Computed values

Formula & System & Functional & Shortest Zn–Te bond length, q = +2 [Å] \\
\hline
tellurantimony (antimony(III) telluride) & point defect Zn$_{\mathrm{i}}$ & DD-RSH-CAM & 2.60 \\